delafossite CuFeO2 (R-3m), start: r²SCAN+U
functional: spin-polarised G₀W₀@r2SCAN+U (with r2SCAN+U's spin-orbit coupling added)
separation between the conduction band edge and the lowest unoccupied d state (G0W0+SOC, r2SCAN+U starting point): 0.00 eV